Relaxed structures from a DFT study of the ligand transfer F* + BCl3 → Cl* + BFCl2, which hands Cl to a top Ba atom (originally bonded to 7 F) on BaF2(111)

They can include metastable forms and reference structures, such as a clean host or a free molecule. Learned potentials proposed many of the starting structures, and made any amorphous part.

A slab (27 Ba and 54 F atoms), relaxed in r2SCAN+rVV10 with the first 18 atoms held:
81
Lattice="13.0726 0 0 6.5363 11.3212 0 0 0 25" pbc="T T F"
F 0 -0.001 6
F 4.357 -0.001 6
F 8.715 -0.001 6.001
F 2.179 3.773 6.001
F 6.536 3.773 6.001
F 10.894 3.773 6.001
F 4.357 7.547 6.001
F 8.715 7.547 6.001
F 13.072 7.547 6.001
Ba 4.357 2.515 6.801
Ba 8.715 2.515 6.802
Ba 13.072 2.515 6.801
Ba 6.536 6.289 6.802
Ba 10.893 6.289 6.802
Ba 15.251 6.289 6.802
Ba 8.715 10.063 6.801
Ba 13.072 10.063 6.801
Ba 17.43 10.063 6.801
F 2.179 1.258 7.705
F 6.536 1.256 7.707
F 10.893 1.257 7.707
F 4.356 5.031 7.706
F 8.716 5.031 7.708
F 13.073 5.031 7.708
F 6.537 8.804 7.706
F 10.894 8.807 7.706
F 15.251 8.804 7.707
F 4.357 2.516 9.438
F 8.714 2.514 9.436
F 13.073 2.515 9.437
F 6.535 6.289 9.439
F 10.894 6.288 9.435
F 15.25 6.29 9.436
F 8.715 10.063 9.436
F 13.073 10.063 9.436
F 17.429 10.063 9.438
Ba 2.181 1.259 10.347
Ba 6.538 1.258 10.348
Ba 10.896 1.256 10.349
Ba 4.357 5.033 10.349
Ba 8.715 5.03 10.348
Ba 13.071 5.031 10.348
Ba 6.536 8.805 10.349
Ba 10.893 8.805 10.348
Ba 15.249 8.805 10.348
F 0.001 0 11.259
F 4.357 -0.001 11.26
F 8.714 0 11.261
F 2.179 3.774 11.26
F 6.536 3.773 11.26
F 10.893 3.771 11.26
F 4.356 7.546 11.26
F 8.716 7.547 11.259
F 13.071 7.546 11.259
F 2.179 1.259 12.99
F 6.535 1.257 12.991
F 10.894 1.257 12.991
F 4.357 5.03 12.989
F 8.714 5.032 12.989
F 13.074 5.031 12.989
F 6.536 8.804 12.989
F 10.895 8.803 12.989
F 15.249 8.805 12.99
Ba 0.001 -0.001 13.895
Ba 4.356 0 13.895
Ba 6.534 3.775 13.896
Ba 10.892 3.772 13.893
Ba 15.25 3.774 13.894
Ba 8.714 7.546 13.894
Ba 13.071 7.547 13.893
Ba 17.429 7.549 13.895
Ba 15.25 11.32 13.895
F 4.356 2.515 14.697
F 8.713 2.517 14.695
F 13.072 2.515 14.696
F 6.534 6.288 14.693
F 10.891 6.288 14.694
F 15.253 6.29 14.696
F 8.714 10.065 14.692
F 13.071 10.063 14.696
F 17.429 10.062 14.693

A slab (1 B, 27 Ba, 3 Cl and 54 F atoms), relaxed in r2SCAN+rVV10 with the first 18 atoms held:
85
Lattice="13.0726 0 0 6.5363 11.3212 0 0 0 25" pbc="T T F"
F 0 -0.001 6
F 4.357 -0.001 6
F 8.715 -0.001 6.001
F 2.179 3.773 6.001
F 6.536 3.773 6.001
F 10.894 3.773 6.001
F 4.357 7.547 6.001
F 8.715 7.547 6.001
F 13.072 7.547 6.001
Ba 4.357 2.515 6.801
Ba 8.715 2.515 6.802
Ba 13.072 2.515 6.801
Ba 6.536 6.289 6.802
Ba 10.893 6.289 6.802
Ba 15.251 6.289 6.802
Ba 8.715 10.063 6.801
Ba 13.072 10.063 6.801
Ba 17.43 10.063 6.801
F 2.179 1.254 7.718
F 6.535 1.257 7.693
F 10.893 1.257 7.693
F 4.356 5.031 7.708
F 8.715 5.031 7.694
F 13.073 5.031 7.709
F 6.54 8.806 7.719
F 10.891 8.808 7.718
F 15.251 8.804 7.709
F 4.35 2.516 9.437
F 8.715 2.514 9.418
F 13.079 2.514 9.437
F 6.533 6.295 9.438
F 10.898 6.293 9.435
F 15.25 6.29 9.442
F 8.715 10.063 9.449
F 13.069 10.059 9.436
F 17.432 10.057 9.437
Ba 6.54 1.262 10.319
Ba 10.892 1.257 10.319
Ba 8.716 5.027 10.319
Ba 2.18 1.252 10.369
Ba 4.352 5.036 10.357
Ba 13.076 5.032 10.355
Ba 6.543 8.807 10.369
Ba 10.887 8.809 10.369
Ba 15.248 8.8 10.355
F 8.712 0 11.235
F 6.537 3.775 11.233
F 10.894 3.77 11.233
F 4.377 0.012 11.264
F 13.051 0.009 11.262
F 2.18 3.752 11.281
F 8.718 7.523 11.262
F 4.374 7.559 11.28
F 13.051 7.556 11.279
F 2.176 1.165 13.039
F 6.556 1.273 12.952
F 10.869 1.267 12.952
F 4.348 5.042 12.983
F 8.718 5.005 12.951
F 13.088 5.033 12.981
F 6.618 8.848 13.037
F 15.244 8.79 12.982
F 10.817 8.852 13.037
Ba 8.706 0.003 13.873
Ba 4.471 0.071 13.896
Ba 12.953 0.062 13.895
Ba 2.179 3.763 13.921
Ba 6.542 3.778 13.873
Ba 10.892 3.765 13.871
Ba 8.719 7.413 13.894
Ba 4.364 7.554 13.92
Ba 13.061 7.551 13.919
F 13.042 2.536 14.643
F 4.396 2.553 14.622
F 10.904 6.236 14.62
F 6.532 6.254 14.641
F 13.104 10.077 14.645
F 17.377 10.077 14.617
F 8.714 2.517 14.664
F 15.253 6.289 14.684
F 8.713 10.063 14.813
B 8.715 10.064 16.252
Cl 2.559 0.474 16.764
Cl 10.025 8.87 16.766
Cl 7.026 9.528 16.77

A slab (1 B, 27 Ba, 3 Cl and 54 F atoms), relaxed in r2SCAN+rVV10 with the first 18 atoms held:
85
Lattice="13.0726 0 0 6.5363 11.3212 0 0 0 25" pbc="T T F"
F 0 -0.001 6
F 4.357 -0.001 6
F 8.715 -0.001 6.001
F 2.179 3.773 6.001
F 6.536 3.773 6.001
F 10.894 3.773 6.001
F 4.357 7.547 6.001
F 8.715 7.547 6.001
F 13.072 7.547 6.001
Ba 4.357 2.515 6.801
Ba 8.715 2.515 6.802
Ba 13.072 2.515 6.801
Ba 6.536 6.289 6.802
Ba 10.893 6.289 6.802
Ba 15.251 6.289 6.802
Ba 8.715 10.063 6.801
Ba 13.072 10.063 6.801
Ba 17.43 10.063 6.801
F 2.179 1.258 7.7
F 6.537 1.257 7.709
F 10.892 1.258 7.709
F 4.354 5.032 7.721
F 8.714 5.03 7.708
F 13.076 5.033 7.711
F 6.536 8.805 7.686
F 10.894 8.805 7.698
F 15.25 8.801 7.719
F 4.362 2.518 9.436
F 8.713 2.514 9.446
F 13.069 2.519 9.436
F 6.533 6.282 9.436
F 10.896 6.285 9.437
F 15.251 6.289 9.446
F 8.718 10.066 9.42
F 13.077 10.063 9.436
F 17.422 10.063 9.436
Ba 2.181 1.258 10.334
Ba 6.544 8.811 10.303
Ba 10.893 8.807 10.331
Ba 6.537 1.257 10.355
Ba 10.89 1.262 10.359
Ba 4.345 5.027 10.366
Ba 8.718 5.026 10.357
Ba 13.081 5.033 10.363
Ba 15.243 8.796 10.364
F 4.359 0 11.248
F 4.378 7.559 11.238
F 8.712 7.55 11.231
F 6.538 11.319 11.233
F 2.184 3.75 11.265
F 6.51 3.784 11.279
F 10.915 3.787 11.286
F 13.052 7.563 11.269
F 15.247 11.29 11.279
F 6.551 8.816 12.934
F 2.19 1.244 12.972
F 6.549 1.258 12.985
F 10.868 1.251 12.98
F 8.702 5.019 12.979
F 13.19 5.102 12.997
F 10.882 8.821 12.968
F 4.246 5.1 13.055
F 15.25 8.674 13.051
Ba 4.477 7.615 13.843
Ba 4.358 0 13.891
Ba 2.162 3.66 13.933
Ba 6.537 3.773 13.91
Ba 10.917 3.79 13.934
Ba 8.704 7.555 13.867
Ba 12.959 7.581 13.915
Ba 6.537 11.314 13.87
Ba 15.25 11.316 13.911
F 13.05 2.448 14.542
F 4.376 2.495 14.626
F 6.55 6.3 14.643
F 10.821 6.32 14.575
F 13.059 10.07 14.648
F 17.447 10.068 14.644
F 8.718 2.516 14.671
F 8.711 10.061 14.653
F 13.114 5.1 15.831
Cl 15.386 6.506 15.895
B 14.025 5.344 16.835
Cl 14.917 3.815 17.309
Cl 13.34 6.298 18.197

A slab (27 Ba, 1 Cl and 53 F atoms), relaxed in r2SCAN+rVV10 with the first 18 atoms held:
81
Lattice="13.0726 0 0 6.5363 11.3212 0 0 0 25" pbc="T T F"
F 0 -0.001 6
F 4.357 -0.001 6
F 8.715 -0.001 6.001
F 2.179 3.773 6.001
F 6.536 3.773 6.001
F 10.894 3.773 6.001
F 4.357 7.547 6.001
F 8.715 7.547 6.001
F 13.072 7.547 6.001
Ba 4.357 2.515 6.801
Ba 8.715 2.515 6.802
Ba 13.072 2.515 6.801
Ba 6.536 6.289 6.802
Ba 10.893 6.289 6.802
Ba 15.251 6.289 6.802
Ba 8.715 10.063 6.801
Ba 13.072 10.063 6.801
Ba 17.43 10.063 6.801
F 2.179 1.255 7.714
F 6.536 1.257 7.7
F 10.894 1.257 7.7
F 4.357 5.031 7.707
F 8.715 5.031 7.7
F 13.073 5.031 7.707
F 6.538 8.806 7.713
F 10.892 8.806 7.714
F 15.251 8.804 7.707
F 4.354 2.515 9.436
F 8.715 2.515 9.427
F 13.075 2.515 9.437
F 6.534 6.292 9.436
F 10.895 6.291 9.436
F 15.25 6.289 9.441
F 8.715 10.063 9.443
F 13.071 10.06 9.436
F 17.431 10.06 9.437
Ba 6.538 1.258 10.334
Ba 10.891 1.258 10.334
Ba 8.714 5.029 10.334
Ba 13.074 5.032 10.35
Ba 2.179 1.252 10.36
Ba 4.356 5.032 10.35
Ba 6.541 8.808 10.359
Ba 10.888 8.808 10.36
Ba 15.251 8.803 10.351
F 8.715 -0.001 11.246
F 6.536 3.773 11.246
F 10.894 3.774 11.247
F 4.369 0.006 11.26
F 13.06 0.007 11.258
F 2.179 3.759 11.269
F 8.715 7.532 11.258
F 4.371 7.554 11.269
F 13.06 7.554 11.27
F 2.179 1.188 13.018
F 6.554 1.268 12.972
F 10.874 1.269 12.973
F 4.353 5.036 12.982
F 8.715 5.009 12.973
F 13.078 5.034 12.983
F 6.597 8.84 13.018
F 10.834 8.84 13.018
F 15.252 8.798 12.983
Ba 4.428 0.041 13.904
Ba 8.714 0.002 13.885
Ba 13 0.043 13.903
Ba 2.179 3.769 13.902
Ba 6.537 3.772 13.885
Ba 10.892 3.772 13.886
Ba 8.716 7.463 13.903
Ba 4.366 7.552 13.902
Ba 13.069 7.55 13.901
F 4.373 2.536 14.662
F 8.715 2.515 14.684
F 13.057 2.536 14.663
F 6.527 6.264 14.664
F 10.903 6.265 14.663
F 15.253 6.288 14.677
F 13.098 10.066 14.662
F 17.404 10.067 14.664
Cl 8.712 10.061 15.633

A slab (1 B, 27 Ba, 3 Cl and 54 F atoms), relaxed in r2SCAN+rVV10 with the first 18 atoms held:
85
Lattice="13.0726 0 0 6.5363 11.3212 0 0 0 25" pbc="T T F"
F 0 -0.001 6
F 4.357 -0.001 6
F 8.715 -0.001 6.001
F 2.179 3.773 6.001
F 6.536 3.773 6.001
F 10.894 3.773 6.001
F 4.357 7.547 6.001
F 8.715 7.547 6.001
F 13.072 7.547 6.001
Ba 4.357 2.515 6.801
Ba 8.715 2.515 6.802
Ba 13.072 2.515 6.801
Ba 6.536 6.289 6.802
Ba 10.893 6.289 6.802
Ba 15.251 6.289 6.802
Ba 8.715 10.063 6.801
Ba 13.072 10.063 6.801
Ba 17.43 10.063 6.801
F 2.179 1.257 7.687
F 6.536 1.257 7.702
F 10.893 1.255 7.714
F 4.354 5.032 7.711
F 8.716 5.031 7.709
F 13.075 5.033 7.72
F 6.535 8.805 7.702
F 10.894 8.806 7.695
F 15.252 8.802 7.724
F 4.359 2.52 9.428
F 8.717 2.515 9.441
F 13.067 2.519 9.436
F 6.535 6.286 9.437
F 10.896 6.284 9.439
F 15.249 6.293 9.447
F 8.714 10.059 9.42
F 13.079 10.062 9.435
F 17.424 10.062 9.442
Ba 2.18 1.255 10.309
Ba 6.537 1.263 10.34
Ba 6.535 8.807 10.334
Ba 10.892 8.806 10.325
Ba 10.893 1.251 10.363
Ba 4.351 5.034 10.353
Ba 8.715 5.027 10.357
Ba 13.076 5.036 10.37
Ba 15.253 8.801 10.376
F 0.01 0.001 11.235
F 4.356 0 11.227
F 2.179 3.753 11.241
F 8.706 7.556 11.247
F 6.517 3.786 11.269
F 10.913 3.766 11.286
F 4.374 7.542 11.259
F 13.065 7.565 11.266
F 15.236 11.309 11.273
F 2.193 1.241 12.943
F 10.88 1.182 13.005
F 6.521 1.279 12.968
F 8.723 5.022 12.973
F 4.279 5.056 13.027
F 13.152 5.084 13.036
F 6.499 8.843 12.986
F 10.879 8.816 12.953
F 15.305 8.755 13.067
Ba 0.064 0.024 13.886
Ba 4.351 0.005 13.872
Ba 8.64 0.038 13.918
Ba 2.178 3.648 13.882
Ba 6.523 3.781 13.915
Ba 10.895 3.764 13.916
Ba 4.469 7.522 13.908
Ba 8.722 7.553 13.883
Ba 12.971 7.619 13.908
F 4.361 2.484 14.638
F 8.696 2.538 14.647
F 13.07 2.493 14.583
F 6.598 6.281 14.591
F 10.866 6.291 14.625
F 8.738 10.065 14.633
F 13.023 10.099 14.617
F 15.225 6.292 14.876
Cl 17.45 10.094 15.606
B 15.199 6.034 16.309
F 14.663 4.776 16.458
Cl 3.892 6.082 16.87
Cl 14.139 7.339 17.064

A slab (1 B, 27 Ba, 3 Cl and 54 F atoms), relaxed in r2SCAN+rVV10 with the first 18 atoms held:
85
Lattice="13.0726 0 0 6.5363 11.3212 0 0 0 25" pbc="T T F"
F 0 -0.001 6
F 4.357 -0.001 6
F 8.715 -0.001 6.001
F 2.179 3.773 6.001
F 6.536 3.773 6.001
F 10.894 3.773 6.001
F 4.357 7.547 6.001
F 8.715 7.547 6.001
F 13.072 7.547 6.001
Ba 4.357 2.515 6.801
Ba 8.715 2.515 6.802
Ba 13.072 2.515 6.801
Ba 6.536 6.289 6.802
Ba 10.893 6.289 6.802
Ba 15.251 6.289 6.802
Ba 8.715 10.063 6.801
Ba 13.072 10.063 6.801
Ba 17.43 10.063 6.801
F 2.178 1.257 7.688
F 6.537 1.258 7.702
F 10.893 1.255 7.714
F 4.355 5.032 7.711
F 8.715 5.031 7.709
F 13.075 5.033 7.719
F 6.533 8.806 7.702
F 10.893 8.804 7.694
F 15.252 8.803 7.723
F 4.36 2.519 9.427
F 8.719 2.516 9.444
F 13.066 2.52 9.436
F 6.536 6.285 9.435
F 10.896 6.285 9.441
F 15.249 6.291 9.447
F 8.713 10.059 9.42
F 13.079 10.062 9.436
F 17.424 10.061 9.443
Ba 2.178 1.253 10.31
Ba 6.538 1.262 10.343
Ba 6.534 8.807 10.334
Ba 10.89 8.807 10.324
Ba 10.891 1.253 10.364
Ba 4.353 5.03 10.35
Ba 8.716 5.028 10.359
Ba 13.077 5.037 10.37
Ba 15.256 8.801 10.377
F 0.009 0.001 11.236
F 4.358 0.001 11.226
F 2.177 3.751 11.243
F 8.703 7.556 11.248
F 6.519 3.785 11.269
F 10.914 3.767 11.286
F 4.375 7.54 11.258
F 13.064 7.568 11.264
F 15.239 11.308 11.275
F 2.194 1.239 12.942
F 10.882 1.181 13.008
F 6.529 1.277 12.97
F 4.283 5.05 13.019
F 8.726 5.022 12.976
F 13.147 5.087 13.034
F 6.497 8.842 12.986
F 10.87 8.82 12.951
F 15.305 8.754 13.066
Ba 0.064 0.025 13.885
Ba 4.354 0.005 13.871
Ba 8.649 0.035 13.922
Ba 2.183 3.648 13.882
Ba 6.528 3.777 13.916
Ba 10.901 3.775 13.919
Ba 4.467 7.51 13.905
Ba 8.714 7.558 13.887
Ba 12.965 7.625 13.904
F 4.365 2.481 14.632
F 13.074 2.495 14.58
F 6.599 6.278 14.593
F 10.865 6.299 14.628
F 8.739 10.068 14.638
F 13.026 10.102 14.614
F 8.702 2.537 14.65
F 15.21 6.293 14.848
Cl 17.462 10.072 15.607
B 15.17 6.028 16.28
F 14.546 4.813 16.426
Cl 3.87 5.938 16.821
Cl 14.221 7.406 17.048

A slab (27 Ba, 1 Cl and 53 F atoms), relaxed in r2SCAN+rVV10 with the first 18 atoms held:
81
Lattice="13.0726 0 0 6.5363 11.3212 0 0 0 25" pbc="T T F"
F 0 -0.001 6
F 4.357 -0.001 6
F 8.715 -0.001 6.001
F 2.179 3.773 6.001
F 6.536 3.773 6.001
F 10.894 3.773 6.001
F 4.357 7.547 6.001
F 8.715 7.547 6.001
F 13.072 7.547 6.001
Ba 4.357 2.515 6.801
Ba 8.715 2.515 6.802
Ba 13.072 2.515 6.801
Ba 6.536 6.289 6.802
Ba 10.893 6.289 6.802
Ba 15.251 6.289 6.802
Ba 8.715 10.063 6.801
Ba 13.072 10.063 6.801
Ba 17.43 10.063 6.801
F 2.178 1.257 7.7
F 6.536 1.257 7.7
F 10.894 1.255 7.714
F 4.357 5.031 7.7
F 8.715 5.031 7.707
F 13.072 5.031 7.707
F 6.534 8.806 7.713
F 10.894 8.804 7.707
F 15.253 8.806 7.714
F 4.357 2.515 9.427
F 8.718 2.516 9.436
F 13.069 2.515 9.437
F 6.538 6.292 9.437
F 10.894 6.289 9.441
F 15.249 6.292 9.436
F 8.713 10.06 9.436
F 13.074 10.06 9.437
F 17.43 10.062 9.443
Ba 2.181 1.259 10.334
Ba 6.534 1.258 10.334
Ba 4.357 5.029 10.334
Ba 10.894 1.251 10.36
Ba 8.716 5.032 10.351
Ba 13.071 5.032 10.351
Ba 6.531 8.808 10.36
Ba 10.893 8.803 10.35
Ba 15.256 8.808 10.36
F 2.178 3.774 11.247
F 6.536 3.773 11.247
F 10.893 11.32 11.246
F 0.012 0.007 11.259
F 8.702 0.007 11.259
F 10.893 3.758 11.27
F 4.357 7.532 11.259
F 8.702 7.554 11.27
F 13.085 7.554 11.27
F 10.894 1.188 13.018
F 2.198 1.268 12.972
F 6.517 1.268 12.973
F 4.357 5.009 12.973
F 8.721 5.034 12.983
F 13.066 5.034 12.983
F 6.476 8.84 13.018
F 10.894 8.798 12.982
F 15.311 8.839 13.018
Ba 0.072 0.041 13.903
Ba 4.357 0.001 13.885
Ba 8.642 0.041 13.903
Ba 2.18 3.772 13.885
Ba 6.534 3.772 13.886
Ba 10.893 3.766 13.903
Ba 4.358 7.464 13.903
Ba 8.71 7.55 13.902
Ba 13.077 7.55 13.902
F 4.357 2.515 14.684
F 8.698 2.535 14.664
F 13.089 2.536 14.663
F 6.546 6.265 14.663
F 10.893 6.289 14.677
F 15.242 6.265 14.664
F 8.741 10.067 14.663
F 13.046 10.066 14.663
Cl 17.43 10.064 15.633
